Calculated properties

With HSE06 on r2SCAN geometries, we obtain for a Ga atom (neighbours O at 1.84, 1.85, 1.89 and 1.97 Å; nearest metal In at 3.06 Å; 1.76 Å from the defect) at an O vacancy (charge +1; the missing O was bonded to 2 Ga and 1 Zn; nearest metals Ga at 1.8 Å, Ga at 1.8 Å, Zn at 2.2 Å, Ga at 3.2 Å and In at 3.4 Å) in low-density amorphous structure of InGaZnO4 at 5.24 grams per cubic centimetre (remark: a learned potential made the glass; this form is never the stable one in HSE06) a s-channel spin population in the atom's projector augmented-wave sphere of 0.017 electrons, a spin-up minus spin-down p occupancy of the atom's PAW sphere of 0.026 electrons and a n_d↑ − n_d↓ in the atom's PAW sphere of 0.012 electrons.
With DFT-r2SCAN, we obtain for an O atom (neighbours Ga at 1.92 Å (which has 4 O), Zn at 2.16 Å (5 O), In at 2.24 Å (6 O), In at 2.28 Å (6 O); 2.48 Å from the defect) at interstitial H (charge 0; as H on metal; nearest metals Zn at 1.7 Å, In at 2.7 Å, In at 2.9 Å, Zn at 2.9 Å and In at 3.5 Å) in amorphous In-Ga-Zn oxide (In:Ga:Zn = 5:1:3) (remark: a learned potential made the glass; the structure isn't a minimum in HSE06; this form is never the stable one in HSE06) a s-channel spin population in the atom's projector augmented-wave sphere of 0.005 electrons and a spin-up minus spin-down p occupancy of the atom's PAW sphere of 0.075 electrons.
Calculations on an O atom (neighbours Zn at 1.94 Å (which has 4 O), Zn at 1.97 Å (4 O), In at 2.04 Å (4 O); 2.31 Å from the defect) at interstitial H (charge 0; as H on metal; nearest metals Zn at 1.7 Å, In at 2.3 Å, Zn at 2.5 Å, Ga at 2.6 Å and Ga at 3.2 Å) in amorphous phase of In-Ga-Zn-O with 1:3:6 cation stoichiometry with LAK on r2SCAN geometries (remark: a learned potential made the glass; the structure isn't a minimum in HSE06; this form is never the stable one in HSE06) yield a s-channel spin population in the atom's projector augmented-wave sphere of 0.007 electrons and a spin-up minus spin-down p occupancy of the atom's PAW sphere of 0.232 electrons.
Calculations on a Ga atom (neighbours O at 1.81, 1.86, 1.89 and 1.90 Å; nearest metal Ga at 2.74 Å; 3.11 Å from the defect) at an O vacancy (charge +1; the missing O was bonded to 3 Ga; nearest metals Ga at 1.7 Å, Ga at 1.8 Å, Ga at 2.1 Å, Ga at 3.1 Å and Ga at 3.1 Å) in glassy Ga2O3 with DFT-r2SCAN (remark: a learned potential made the glass; this form is never the stable one in HSE06) yield a s-channel spin population in the atom's projector augmented-wave sphere of 0.007 electrons, a spin-up minus spin-down p occupancy of the atom's PAW sphere of 0.005 electrons and a n_d↑ − n_d↓ in the atom's PAW sphere of 0.001 electrons.